Computed values

* free-standing (011) slab of polar orthorhombic (Pca21) Hf0.5Zr0.5O2 with 8 cation layers, polar axis along c, alternating Hf and Zr planes, 1 HF adsorbed per 37 Å² surface cell on each side: PBEsol on r2SCAN+rVV10 geometries (remark: not checked against measurements; includes the effect of the field from its faces' net charge; it may have no barrier to the lower form; only metastable) slab energy in excess of the bulk crystal and free HF at 0 K, divided by the total area of both surfaces 0.639 J m⁻², energy with respect to the bulk monoclinic (P21/c) phase and isolated HF at 0 K 242.0 meV per cation
* unsupported 5-cation-layer HfO2 (111) slab cleaved from the centrosymmetric orthorhombic Pbcn phase, indices referred to a 4.9 × 5.7 × 5.2 Å cell, in-plane lattice parameters optimized, as-cut areas used, clean surfaces: PBEsol on r2SCAN+rVV10 geometries (remark: not checked against measurements; the film left that phase as it relaxed, and what it became depends on the search) slab energy in excess of the bulk crystal divided by the total area of both surfaces 0.917 J m⁻², ΔE_tot w.r.t. the bulk P21/c phase 408.4 meV per cation, size of the vacuum-level shift from one face to the other 0.01 eV
* free-standing (001) slab of polar orthorhombic (Pca21) ZrO2 with 6 cation layers, bulk P ∥ c, 1 H2O/face taken up in a 27 Å² cell, P+ and P− faces as cut: PBEsol on r2SCAN+rVV10 geometries (remark: not checked against measurements; the film left that phase as it relaxed, and what it became depends on the search) slab energy in excess of the bulk crystal and free H2O at 0 K, divided by the total area of both surfaces 0.426 J m⁻², energy with respect to the bulk monoclinic (P21/c) phase and isolated H2O at 0 K 170.6 meV per cation